Mg₂HgZnTe₄ in Pm, neutral interstitial Mg (Mgᵢ), 32-atom cell / HSE06 / calculated widest gap near the Fermi level: 1.207 eV / calculated gap between filled and empty levels: 1.207 eV
SrMg₄In₈ in C2/m / r2SCAN+rVV10 / density of states within about 0.4 eV of the Fermi level: 0.387 states/eV per atom